Within r2SCAN with HSE06 band edges, Ge_Mg in spinel Mg₂GeO₄ (growth conditions most conducive to defect formation) (remark: further charges may be stable) is found to have a formation energy with Fermi level at valence band top (charge +2) of -5.25 eV, a formation energy with Fermi level at valence band top (charge +1) of -1.14 eV and a formation energy with Fermi level at valence band top (charge 0) of 2.73 eV.
An isolated Al solute atom in D019 WCo₃ was studied in r²SCAN (remark: it replaces Co), where its heat of solution at saturation equals 0.73 eV and its change of volume equals 2.7 Å³ per solute atom.